Computed values

We ran DFT (LDA) on NaYOS in R-3m (remark: doubtful: it includes the strain energy of another functional's geometry) and found that its formation energy from the elements is -2.55 eV atom⁻¹.

When NiHf₆Sb₂ in P-62m is calculated with BEEF-vdW, the formation energy from the elements is -0.46 eV atom⁻¹.